| Crystal | Space group | Case | Theory | Total energy per atom referenced to zero strain [meV per atom] | σ (uniaxial, tension positive) [GPa] |
|---|---|---|---|---|---|
| W4S3Se5 | Cm | +3% uniaxial strain along [010] | PET-OMat-S+D3(BJ) (machine-learned potential) | 9.642 | 5.256 |